Simulation summary

Crystal  Space group  System  Theory  Formation energy [eV]
GeSi₅C₅Sn  #8  neutral antisite Ge on the Si sublattice (next to 3 C and 1 Ge), 36-atom supercell, elemental reference states  PET-OMat-S+D3(BJ) (machine-learned potential)  0.74